First-principles data

(101) surface of α-cristobalite SiO2 with 4.9 Q³ silanols/nm², band of the O-H stretch of OH bonded to Al and Si (mixed with the O-H stretch of weakly hydrogen-bonded OH bonded to Si; one mode per cell) at the reacting site after the step O-SiMe3* + Al2Me6 → O-Al2Me5* + SiMe4 (earlier: SiMe3(NMe2) binds at O-H and loses NMe2 as HNMe2), 1.6 nm² surface cell
functional: PBEsol
remark: the product may have lower forms
average length of the stretching bonds: 0.978 Å